First-principles data

SeS [C2], C2 order with 33% unlike pairs by optB86b-vdW (remark: doubtful: it includes the strain energy of another functional's geometry) -> energy per atom referenced to the C2-ordered phase with 100% unlike pairs -12.86 meV per atom